Computed values

## COOH on Co(0001)
optB88-vdW//rev-vdW-DF2 results
remark: the same calculation in rev-vdW-DF2 missed its lab check
ΔE$_{form}$ with H$_{2}$O, CH$_{4}$ and H$_{2}$ gases as the energy reference: 1.37 eV

## β-trisilicon tetranitride (P6$_{3}$/m), vacancy on the silicon sublattice (VSi), charge -3, spin 1/2, about Cs symmetry, nucleus: Si with 4 N at 1.66 to 1.76 Å, 3.7 Å from the atom with the most spin, mean of 2 alike
DD-PBE0 on HSE06 geometries results
local spin population from Voronoi analysis: 0.008 electrons

## CrB-type vanadium monoboride (Cmcm)
r2SCAN (VASP) results
remark: not checked against measurements
specific Sharvin conductance, (001) plane: 0.611 ×10¹⁵ S/m²
specific Sharvin conductance, (100) plane: 0.476 ×10¹⁵ S/m²
specific Sharvin conductance, (010) plane: 0.604 ×10¹⁵ S/m²
specific Sharvin conductance, (110) plane: 0.494 ×10¹⁵ S/m²
specific Sharvin conductance, (101) plane: 0.526 ×10¹⁵ S/m²
specific Sharvin conductance, (011) plane: 0.605 ×10¹⁵ S/m²

## hydroxylated anatase TiO2(001), with 4.7 terminal OH per nm², C atom (in C6H15O3Ti; bonded to H, O and 2 C; one of 2 alike) of the adsorbed product of the step O-Ti(OiPr)3* + H2O → O-Ti(OH)(OiPr)2* + iPrOH (earlier: Ti(OiPr)4 binds at O-H and loses OiPr as iPrOH), coverage 0.78 per nm²
HSE06 ΔSCF on r2SCAN+rVV10 geometries results
remark: not checked against measurements; the real surface's full reconstruction is left out; the product may have lower forms
core-level C 1s binding-energy shift (relative to C bonded to H, O and 2 C in gaseous Ti(OiPr)4): -0.32 eV

## TiN(111), with a full layer of O in the places of the next N, and H on one O in three, reaction O-H* + MoOF4 → O-MoOF3* + HF, 0.93 nm² cell
optB88-vdW//r2SCAN+rVV10 results
remark: r2SCAN+rVV10 missed its lab check on barriers; crowded by its periodic images; the adsorbed molecule is an ion
surface reaction barrier starting from the adsorbed state: 0.42 eV

## the first intermediate in the aqueous cleavage of the Si-O bond of SiH-O at a corner of the cage Si4O6, whose other corners bear H (a cluster model of hydrogen silsesquioxane) by water (helped by H3PO4), 3 further explicit waters, etchant at 1 mol/L, associative path; at this point: adduct
ωB97M-V/SMD//B3LYP-D4 results
Wiberg bond index of the Si–O bond to the leaving group: 0.63
IAO charge on the central Si atom: 1.60 e
charge of the departing O atom in the intrinsic atomic orbital basis: -1.00 e

## Si(111) with 100% of its topmost atoms present as Si–Cl (one Cl each), band of the Si-Cl stretch of Cl bonded to Si (mixed with the motion of the slab's own bonds; one mode per cell), 1.2 nm² surface cell
r2SCAN+rVV10 results
avg. bond length (stretching bonds): 2.060 angstrom
longitudinal interatomic force constant (Cartesian IFC) of the bond: 14.7 eV/Å²
band composition (share of the assigned motion): 76 %

## reaction Cu(Cp)* + O* → Cu* + cyclo[CH(O)CHCHCHCH]* on Cu(111)
RPBE//rev-vdW-DF2 results
remark: this method puts whole depositions too far uphill
reaction energy with each species adsorbed separately: 1.36 eV

## the aqueous cleavage of the Si-C bond of SiF3-CH3 (a cluster model of a low-k organosilicate) by acid hydrolysis with H3O⁺, 3 further explicit waters, etchant at 1 mol/L, associative path
DLPNO-CCSD(T)/CBS//B3LYP-D4 plus ωB97M-V/SMD solvation results
remark: this method missed its lab check; in ωB97M-V/SMD it lies below a neighboring minimum, so is no barrier from that side; probably too high, as the hydronium must stay beside the bond
Gibbs free energy change from the isolated reactants to transition state 3 (silicon–oxygen bond scission) at 25 °C: 101.3 kJ mol⁻¹

## hafnon (hafnium(IV) silicate), fluorine-vacancy pair (FO–VO), at the lowest point of the migration energy curve
DFT-HSE06 results
remark: a rival form or path lies close; not checked against measurements
trace of the relaxation volume tensor for q = +1, E$_{F}$ at the VBM: -2.7 Å3
ΔV$_{rel}$ (q = +1, E$_{F}$ = E$_{C}$): 1.2 Å3

## single-layer SnS with the SnS structure, biaxial strain: +2%, starting geometry for relaxation: polar
HSE06 on r2SCAN+rVV10 geometries results
remark: not checked against measurements
calculated VBM–CBM gap: 2.36 eV

## single Sb_Al defect 2.3 Å beneath the Al-terminated (001) surface of θ-CuAl$_{2}$
r2SCAN+rVV10 on rescaled rev-vdW-DF2 geometries results
remark: the same calculation in rev-vdW-DF2 missed its lab check on pure metals
Sb-on-Al defect formation energy E$_{f}$ (chemical potentials: gas-phase SbH$_{3}$ − 3/2 H$_{2}$ for Sb, elemental solid for Al): -0.17 eV
segregation energy E$_{seg}$ with respect to the same type of site at a depth of 4.7 Å (negative if this site is favoured): 0.08 eV

## gas-phase dissociative electron attachment e⁻ + CuCp(thf) → CuCp⁻ + THF, thf: tetrahydrofuran
B2GP-PLYP-D3(BJ)//ωB97X-D3(BJ) results
remark: not checked against measurements; a structure keeps a stray imaginary mode
0 K thermochemical threshold energy: 0.39 eV

## InGaZnO$_{4}$ in the amorphous phase, O atom (bonded to 2 In and 1 Ga; to 3 In and 1 Ga without the defect; 1.97 Å from the defect) at interstitial H (charge -1; as a hydroxyl; nearest metals Zn at 2.4 Å, In at 2.6 Å, In at 2.6 Å, Zn at 2.8 Å and In at 3.2 Å)
LAK on r2SCAN geometries results
remark: such values missed their lab check; a learned potential made the glass; it may ionize in a larger cell; metals trap two of the electrons, and in HSE06 such forms are almost never as stable as charge +1; includes a lasting rearrangement of the glass
C_Q(¹⁷O): 3.01 MHz

## aqueous cleavage of the Si-F bond of Si(OSiH3)(OH)2-F (a cluster model of fluorinated SiO2) by OH⁻, microsolvated by 3 extra waters, 1 mol/L etchant, associative route
ωB97M-V/C-PCM//B3LYP-D4 results
remark: this method missed its lab check
Δ‡G at 25 °C (greatest increase from the reactants or any preceding local minimum): 44.8 kJ mol⁻¹
log10 of the per-bond transition state theory rate in s⁻¹ at 25 °C in 1 M etchant: 4.9

## gas-phase ligand exchange Pt(CH3)2(cod) + Si2H6 → PtH(CH3)(cod) + CH3SiH2SiH3, cod: 1,5-cyclooctadiene
transition-state theory with Eckart tunneling on PW6B95-D3(BJ)//ωB97X-D3(BJ) results
remark: not checked against measurements; part of the path wasn't followed, so the barrier may be higher
log10 k$_{HPL}$ at 100 °C (k in cm³/molecule/s): -23.5
log10 k$_{HPL}$ at 200 °C (k in cm³/molecule/s): -21.8
log10 k$_{HPL}$ at 300 °C (k in cm³/molecule/s): -20.7
log10 k$_{HPL}$ at 400 °C (k in cm³/molecule/s): -19.9